r²SCAN run on interstitial H near the interface of ZrO2/SiO2 on Si(001), 4.9 Å into the amorphous ZrO2 from interface 2, the first interface of SiO2 with ZrO2, bonded to 1 O at charge +1, bonded to 3 Zr at charge -1, Fermi level at the VBM of Si, against H2 molecules (remark: one site in one model; not checked against measurements) finished: formation energy, charge state +1 = 0.49 eV, formation energy, charge state -1 = 0.48 eV
r²SCAN run on amorphous Ga-Zn oxide (Ga:Zn = 2:1), O atom (bonded to 3 Ga; 3.96 Å from the defect) at an O vacancy with one H 3.4 Å away (charge +1; as H on metal; the missing O was bonded to 2 Ga and 1 Zn; the metals nearest to the vacant site are Ga at 1.7 Å, Ga at 2.0 Å, Zn at 2.1 Å, Ga at 3.3 Å and Zn at 3.4 Å) (remark: not checked against measurements; a learned potential made the glass; without the cell's charged background, about 0.2 eV higher per unit of positive charge; with the core hole its sign may differ) finished: initial-state O 1s core-level binding energy shift relative to the O average in the defect-free film = 0.61 eV, initial-state O 1s core-level shift (CLS) from the same atom's binding energy in the pristine structure = -0.13 eV
HSE06 on r2SCAN geometries run on amorphous mixed oxide of indium, gallium and zinc in the atomic proportions 1:3:6, O atom (bonded to 2 Ga and 1 Zn; 3.59 Å from the defect) at an O vacancy (charge 0; the missing O was bonded to 1 Ga and 3 Zn; nearest metals Ga at 1.6 Å, Zn at 1.6 Å, Zn at 2.1 Å, Zn at 2.4 Å and Ga at 3.4 Å) (remark: such values missed their lab check; a learned potential made the glass) finished: C_Q (e²qQ/h) of ¹⁷O = 4.16 MHz
GGA-PBEsol run on YSi (Cmcm, orthorhombic), randomly placed Si vacancies, 6.2 per 100 lattice sites, or 12% of the Si sites, begun with parallel moments (remark: relaxed without spin) finished: estimated relative weight of Y states in the Fermi-level PDOS = 91 %, estimated relative weight of Si states in the Fermi-level PDOS = 9 %
rev-vdW-DF2//r2SCAN+rVV10 run on fluorinated monoclinic-phase ZrO2(-111), surface F density 18.0 nm⁻², etch step HBr(g) → Br (on 1 Zr) + H (on 1 O), with the surface's Zr-F and Zr-F formed, and O-Zr and Zr-F parted (HBr splitting its H-Br bond, starting over Zr and O), 1.33 nm² cell (remark: not checked against measurements; the surface is metastable, as it has a lower form) finished: energy of adsorption before reaction (negative = favourable) = -0.29 eV, reaction energy ΔEr (product relative to isolated reactants) = 0.61 eV
ωB97X-D3(BJ) run on product complex of the gas-phase protolysis Rh(MeCp)(chd) + PH3 → Rh(PH2)(chd) + MeCpH, singlet; MeCpH: 1-methylcyclopentadiene, chd: 1,3-cyclohexadiene finished: S_rel (298 K, 1 bar, separated reactants as zero) = -174.6 J/(mol K), Hirshfeld charge of the first reactant fragment = 0.20 e
LAK on r2SCAN geometries run on amorphous mixed oxide of indium, gallium and zinc in the atomic proportions 5:1:3, O atom (bonded to 2 In and 2 Zn; 3.21 Å from the defect) at interstitial H (charge -1; as a hydroxyl; nearest metals Zn at 2.3 Å, Zn at 2.4 Å, In at 2.5 Å, Zn at 2.7 Å and Ga at 2.8 Å) (remark: such values missed their lab check; a learned potential made the glass; the structure isn't a minimum in HSE06; it may ionize in a larger cell; metals trap two of the electrons, and in HSE06 such forms are almost never as stable as charge +1; includes a lasting rearrangement of the glass) finished: C_Q (e²qQ/h) of ¹⁷O = -0.98 MHz
DD-PBE0 run on amorphous SnO2 containing an H_i defect, 156-atom sample no. 2, Fermi level at the conduction band minimum, against ½H2 (remark: a learned potential made the glass; not checked against measurements) finished: formation energy at the most stable site in charge state +1 = -1.64 eV, defect formation energy at the lowest-energy site (q = -1, only the hydride counted for q = -1) = 0.31 eV
r2SCAN on HSE06 geometries run on zinc-blende BN, defect pair of a substitutional Be impurity at the B site and a substitutional Mg impurity at the B site, charge -1, spin 1/2, about Cs symmetry, nucleus: Mg with 4 N at 1.82 to 1.85 Å, part of the defect, 1.85 Å from the atom with the most spin (remark: the isotropic part lacks core polarization) finished: isotropic part of the ²⁵Mg hyperfine tensor = 2.31 MHz, ²⁵Mg axial hyperfine parameter b (A∥ = a + 2b) = -3.78 MHz
PBEsol on r2SCAN geometries run on (110)-oriented molybdenum with 4.8 × 10¹⁴ sulfur atoms/cm² added to its bare surface, recoil ejection of Mo from the surface, kick along the outward normal to the Mo atom, which has 10 Mo-Mo and 1 Mo-S bonds to the surface and lies 1.83 Å below the highest atom, 0.84 nm² cell at 0 K (remark: the same calculation in r2SCAN missed its lab check on differences between elements' cohesive energies) finished: unrelaxed binding energy of Mo (cost of removal as a neutral atom, all atoms fixed) = 8.81 eV
LAK on r2SCAN geometries run on crystalline GaSb (F-43m) containing 6.25 S_Sb impurities per hundred Sb sites (1.1×10²¹ cm⁻³), periodic array of neutral dopants, at the undoped r2SCAN+rVV10 lattice, no spin-orbit coupling (remark: not checked against measurements) finished: L-valley energy relative to the conduction band minimum in the undoped host = 0.132 eV, doping-induced shift of the L valley relative to the conduction band edge = 0.315 eV, conduction valley offset ΔEΔ from the band edge at k/kX = 0.81 in the undoped crystal = 0.467 eV, (EΔ − Ec)_doped − (EΔ − Ec)_undoped for the conduction valley at k = 0.81 ΓX = 0.326 eV
ωB97X-D3(BJ) run on transition state for the gas-phase protolysis reaction Ga(CH3)3 + CH3CH2OH → Ga(CH3CH2O)(CH3)2 + CH4, singlet path finished: imag. freq. (abs. value) = 1375 cm^-1, Ga–H bond length (additional bond between the reactants) = 1.86 Å, bond order (Mayer) of the additional Ga···H bonding interaction between the reactants = 0.12, Hirshfeld charge of the first reactant fragment = 0.04 e
r2SCAN on HSE06 geometries run on baddeleyite-type HfO2, defect pair of a substitutional Sc impurity at the Hf site and a substitutional Y impurity at the Hf site, charge -1, spin 1/2, about C1 symmetry, nucleus: Hf with 7 O at 2.02 to 2.21 Å, 2.17 Å from the atom with the most spin (remark: this charge is never the stable one) finished: site spin magnetisation (Voronoi-cell integration) = -0.015 electrons
LAK on r2SCAN geometries run on cubic ZnS (F-43m) with a 6.25% Al fraction on the Zn sublattice (1.6×10²¹ cm⁻³), periodic array of neutral dopants, at the undoped r2SCAN lattice, no spin-orbit coupling (remark: the same calculation in HSE06 missed its lab check; the sampled k-points may miss some valleys) finished: optical effective mass of the conduction electrons = 0.537 mₑ, unscreened Drude plasma energy = 2.03 eV
r2SCAN+rVV10 on rev-vdW-DF2 geometries run on bare Ti(0001), ordered monolayer of the carboxylic acid C11H5F17O2 (R-COOH → RCOO* + ½ H2, R = 1H,1H,2H,2H-perfluorodecyl), 3.37 molecules per nm², 1 per cell (remark: not checked against measurements; r2SCAN+rVV10's magnetism here may be an artefact; a carboxylate has bent over, and binds through its carbon too; without spin, though the layer may be magnetic) finished: average reaction energy per adsorbate (uncoated surface and gas as reference, negative = favourable) = -6.29 eV
LAK on r2SCAN geometries run on amorphous mixed oxide of indium, gallium and zinc in the atomic proportions 2:3:1, O atom (bonded to 2 In and 1 Ga; 1.96 Å from the defect) at interstitial H (charge +1; as a hydroxyl; nearest metals Ga at 2.4 Å, Ga at 2.5 Å, In at 2.7 Å, Ga at 2.9 Å and Ga at 3.0 Å) (remark: such values missed their lab check; a learned potential made the glass) finished: C_Q (e²qQ/h) of ¹⁷O = 4.21 MHz
optB88-vdW//rev-vdW-DF2 run on the reaction Cu(Me-amd)* → Cu* + Me-amd* on Al-terminated θ-CuAl2(001) precovered with 6.8 CH3 per nm², 1.46 nm² cell, Me-amd: N,N'-dimethylacetamidinate (remark: the same calculation in rev-vdW-DF2 missed its lab check on clean surfaces' barriers; the surface itself rearranges; the layer rearranges into a higher form than its reference, and a lower one may exist; the saddle has no imaginary mode on a rigid slab) finished: Ea from the adsorbed reactant = 0.14 eV
r²SCAN run on zinc-blende ZnS (F-43m), vacancy of S next to a vacancy of S, charge 0 (remark: such values missed their lab check, which had only other elements) finished: initial-state S 2p core-level shift (CLS, binding-energy scale) from pristine bulk for one atom in the shell 4.3 Å from the defect center, higher in value of the shell's 2 site classes = 0.18 eV, S 2p ΔBE (initial state, defective minus perfect crystal, 2-atom average at 4.8 Å from the defect center) = -0.07 eV, S 2p EB(defective) − EB(pristine) in the initial-state picture for an atom 5.2 Å from the defect centre = 0.24 eV, S 2p EB(defective) − EB(pristine) in the initial-state picture for an atom 6.0 Å from the defect centre = -0.15 eV
HSE06 on r2SCAN geometries run on amorphous mixed oxide of indium, gallium and zinc in the atomic proportions 1:1:2, O atom (bonded to 1 Ga and 3 Zn; 2.86 Å from the defect) at interstitial H (charge -1; as a hydroxyl; nearest metals Ga at 2.3 Å, Zn at 2.4 Å, In at 3.0 Å, Ga at 3.1 Å and In at 3.1 Å) (remark: such values missed their lab check; a learned potential made the glass; it may ionize in a larger cell; metals trap two of the electrons, and in HSE06 such forms are almost never as stable as charge +1) finished: C_Q (e²qQ/h) of ¹⁷O = -2.97 MHz
RPBE on rescaled r2SCAN geometries run on Ni2Al3 (P-3m1, trigonal), He_{i} diffusion (remark: not checked against measurements) finished: diffusion barrier in the (001) plane without zero-point correction = 2.25 eV, diffusion barrier in the (001) plane with r2SCAN zero-point correction = 2.21 eV
optB88-vdW//rev-vdW-DF2 run on adsorbed atomic H on Si-terminated Mo3Si(110) precovered with 8.9 × 10¹⁴ C atoms/cm², 1.35 nm² cell (remark: the same calculation in rev-vdW-DF2 missed its lab check on clean surfaces; the surface itself rearranges; may include a further rebuilding of the surface) finished: formation energy relative to H2(g) = -0.63 eV, adsorption energy difference from the bare surface (positive if weaker) = -0.61 eV
r²SCAN run on TiAlN2 (I41/amd), interstitial P, another low site, P takes a site of N and pushes that atom out, P next to 3 Al and 3 Ti and 2 N, host N displaced off the lattice sites, 0.08 Å from the nearest ideal N site finished: net Bader charge of phosphorus = -1.89 e, Bader atomic volume of phosphorus = 17.8 Å³
r²SCAN run on amorphous In-Ga-Zn oxide (In:Ga:Zn = 4:2:3), O atom (neighbours In at 2.11 Å (which has 5 O), In at 2.11 Å (5 O), In at 2.12 Å (5 O); 2.59 Å from the defect) at an O vacancy (charge +2; the missing O was bonded to 4 In; nearest metals In at 2.3 Å, In at 2.5 Å, In at 2.6 Å, Zn at 3.2 Å and In at 3.4 Å) (remark: such values missed their lab check; a learned potential made the glass) finished: C_Q (e²qQ/h) of ¹⁷O = 5.60 MHz, asymmetry parameter η of the electric field gradient tensor = 0.37
r2SCAN with half a core hole run on amorphous mixed oxide of indium, gallium and zinc in the atomic proportions 2:1:3, O atom (neighbours Zn at 1.93 Å (which has 4 O), Zn at 1.95 Å (4 O), Zn at 2.00 Å (4 O), In at 2.22 Å (5 O)), defect-free, quenched sample 5, 1 eV broadening, energy scale calibrated to ZnO's measured peak (remark: not checked against measurements; a learned potential made the glass) finished: O K-edge absorption intensity at the top of peak 1 of 3 (as a cross section) = 0.90 Mb, O K-edge absorption cross section at the 2nd of 3 peaks = 1.06 Mb, O K-edge XANES peak cross-section (peak 3 of 3) = 0.88 Mb
r²SCAN run on Pb-doped InGaZnO4 (R3m, 6.25% of In sites, 7.7×10²⁰ cm⁻³), crystal with Ga and Zn in separate layers, periodic array of neutral dopants, at the undoped r2SCAN lattice, no spin-orbit coupling (remark: not checked against measurements; its carriers are neither clearly free nor bound; the conduction band edge is ill-defined) finished: change in energy on doping of the lowest component of the split majority-spin conduction band edge = -0.592 eV, fraction of the majority-spin conduction-band-edge spectral weight in the lowest of its split levels = 54 %, doping-induced conduction band edge shift ΔEc for the second split level from the bottom (majority spin) = 0.529 eV, spectral weight of level 2 (second-lowest in energy) of the split conduction band edge, majority spin = 45 %
rev-vdW-DF2 run on bare Ag(111), ordered monolayer of the amine C8H19N (R-NH2 → RNH2*, R = octyl), 4.63 molecules per nm², 1 per cell (remark: this kind of calculation missed its lab check) finished: monolayer thickness (top atom of the uncoated surface to top atom of the molecules, excluding H) = 10.8 Å
rev-vdW-DF2//r2SCAN+rVV10 run on Si(100)-(2×1):I with one I on each dimer atom, etch step (*Si)2(*SiI)SiI + I(g) → Si-I-Si, with the radical bridging the two atoms whose bond has parted (I• breaking the Si-Si back bond), 1.18 nm² cell (remark: not checked against measurements; includes the strain of a crowded layer; other bonds change too; the product isn't quite the equation's; without the halogen atom's spin-orbit coupling) finished: reaction energy from the separated reactants to the product, at the best site found = 0.62 eV
RPBE run on In diffusing along the (10-12)[1-210] STGB of hcp Ru (remark: the same calculation in r2SCAN missed its lab check) finished: solute segregation energy from the preferred site in bulk ruthenium (negative for binding) = -0.67 eV
DD-PBE0 on HSE06 geometries run on quartz (SiO2) (P3_221, trigonal), defect pair of a substitutional Hf impurity at the Si site and a substitutional S impurity at the O site, charge -1, spin 1/2, about C1 symmetry, nucleus: S with 1 Si at 2.06 Å and 1 Hf at 2.42 Å, part of the defect, 2.42 Å from the atom with the most spin (remark: this charge is never the stable one) finished: CQ(³³S) = -14.8 MHz, site spin magnetisation (Voronoi-cell integration) = 0.115 electrons
r2SCAN+rVV10 run on AlN:Y (layered hexagonal, planarity enforced, 25% of all cation sites, alternate (0001) planes doped), stress-free, Al36Y12N48 cell finished: Bader charge of Al (average) = 2.49 e, Bader charge of Y (average) = 1.99 e, Bader charge of N (average) = -2.37 e
r²SCAN run on TiSi2 (Fddd, orthorhombic), vacancy-mediated migration of Ir, starting from Ir on Si's site and a vacancy of Si, whose lowest pair has Ir moved to Ti's site, axes a < b < c finished: Q_Bader(Ir), lowest-energy state = -1.65 e, local magnetic moment on Ir in the most stable configuration = 0 μ_B, defect relaxation volume in the ground state = -2.3 Å³, minimum Ir-Si distance in the ground state = 2.43 Å, minimum Ir-Ti distance in the ground state = 2.63 Å
GGA-PBEsol run on F in fcc Ir: grain-boundary diffusion, Σ9 (114)[1-10] symmetric tilt (remark: the same calculation in r2SCAN missed its lab check) finished: solute segregation energy from the preferred site in bulk iridium (negative for binding) = -1.58 eV